DFT results

crystal	case	method	remark	result
w-AlN	aluminum-site gold (AuAl), neutral defect with 2 unpaired electrons, concentration 1 × 10²⁰ cm⁻³, directionally averaged	r2SCAN + T-matrix and Boltzmann transport	this method missed its lab check; leaves out scattering by the defect's spin or reorientation; rough, as its electronic state depends on the k-points	lattice contribution to the thermal conductivity at 200 K 108 W/(m K); lattice contribution to the thermal conductivity at 400 K 81.0 W/(m K); lattice contribution to the thermal conductivity at 600 K 62.8 W/(m K)
gas-phase reaction CH2CCHNH2 → CHCCHNH + H2	-	ωB97M(2)//PBE0-D3(BJ)	not checked against measurements	reaction enthalpy Δ_rH at T = 298 K 118.1 kJ/mol
reaction Rh(cod)(Cp)* → Rh(cod)* + (Cp)* on Rh(111) precovered with 1.3 (Cp) per nm²	1.57 nm² cell, cod: 1,5-cyclooctadiene	harmonic transition-state theory on optB88-vdW//rev-vdW-DF2	the same calculation in rev-vdW-DF2 missed its lab check on clean surfaces' barriers; the path may rise further; any barrier to entering the layer is left out; only an estimate, as no saddle converged; may be too fast, as any rise to the separated fragments isn't counted	log₁₀ of the reaction probability per gas-surface collision at 300 °C, without blocking by the layer 0.0
amorphous In-Ga-Zn-O (In:Ga:Zn = 1:2:1)	Ga atom (with a share of the trapped electrons; neighbours O at 1.85, 1.85 and 1.95 Å; nearest metal In at 2.71 Å; 2.54 Å from the defect) at an O vacancy holding one H (charge -1; as H on metal; the missing O was bonded to 1 In and 2 Ga; nearest metals Ga at 1.9 Å, In at 2.0 Å, Ga at 2.5 Å, Zn at 2.7 Å and In at 3.1 Å)	r²SCAN	not checked against measurements; a learned potential made the glass; metals trap two of the electrons, and in HSE06 such forms are almost never as stable as charge +1; includes a lasting rearrangement of the glass; without the cell's charged background, about 0.2 eV higher per unit of positive charge; with the core hole its sign may differ	initial-state Ga 1s core-level binding energy shift relative to the Ga average in the defect-free film -0.22 eV; initial-state contribution to the Ga 1s binding energy shift, referenced to the same atom with no defect present -0.32 eV